Simulation summary

compound  space group  method  result
Sr2Rh5B4  Fmmm  r2SCAN meta-GGA  magnitude of e²qQ/h at the B site 0.633 MHz; frequency of the uppermost B NQR line 0.337 MHz
Sc8GaAl2  #71  r2SCAN meta-GGA  magnitude of e²qQ/h at the Al site 5.86 MHz; frequency of the uppermost Al NQR line 1.63 MHz
Zr2AsTe  #194  r2SCAN meta-GGA  magnitude of e²qQ/h at the As site 16.3 MHz; frequency of the uppermost As NQR line 8.16 MHz; principal component of the electric field gradient at the tellurium site 2.80 ×10²¹ V/m²; electric field gradient asymmetry η at the tellurium nucleus 0.00
Ag3InTiS4  #215  r²SCAN+rVV10  magnitude of e²qQ/h at the S site 3.46 MHz; frequency of the uppermost S NQR line 1.73 MHz
VCuAl2  #123  r2SCAN meta-GGA  magnitude of e²qQ/h at the Cu site 22.4 MHz; frequency of the uppermost Cu NQR line 11.2 MHz; principal component of the electric field gradient at the aluminum site 1.61 ×10²¹ V/m²; electric field gradient asymmetry η at the aluminum nucleus 0.73; magnitude of e²qQ/h at the Al site 5.72 MHz; frequency of the uppermost Al NQR line 1.58 MHz
LaMgAuP2  #156  r2SCAN meta-GGA  magnitude of e²qQ/h at the Mg site 1.99 MHz; frequency of the uppermost Mg NQR line 0.596 MHz
Mg2ZrPt  #63  r2SCAN meta-GGA  magnitude of e²qQ/h at the Zr site 50.0 MHz; frequency of the uppermost Zr NQR line 14.6 MHz
C10H10Cl2N2OS  P-1  r²SCAN+rVV10  magnitude of e²qQ/h at the S site 33.7 MHz; frequency of the uppermost S NQR line 18.7 MHz
C12H12CoN10O2  #14  r²SCAN+rVV10  magnitude of e²qQ/h at the O site 7.17 MHz; frequency of the uppermost O NQR line 1.98 MHz
KLiSi2O5  #4  r2SCAN meta-GGA  magnitude of e²qQ/h at the Li site 0.194 MHz; frequency of the uppermost Li NQR line 0.103 MHz
C14H10BrNO2  P-1  r²SCAN+rVV10  magnitude of e²qQ/h at the Br site 574 MHz; frequency of the uppermost Br NQR line 287 MHz
LaCu2Zn  #160  r2SCAN meta-GGA  magnitude of e²qQ/h at the Zn site 14.2 MHz; frequency of the uppermost Zn NQR line 4.27 MHz